Calculated properties

Q: What does LAK with a full core hole on r2SCAN geometries give for an O atom (neighbours Zn at 2.02 Å (which has 4 O), In at 2.10 Å (5 O), In at 2.17 Å (5 O), Zn at 2.39 Å (5 O)) in amorphous In-Ga-Zn oxide (In:Ga:Zn = 3:1:2) (defect-free, quenched sample 5, 1 eV broadening, energy scale calibrated to ZnO's measured peak) (remark: not checked against measurements; a learned potential made the glass)?
A: The peak cross-section of the O K-edge absorption (1st of 3 peaks) is 0.71 Mb, the peak cross-section of the O K-edge absorption (2nd of 3 peaks) is 0.82 Mb and the peak cross-section of the O K-edge absorption (3rd of 3 peaks) is 0.44 Mb.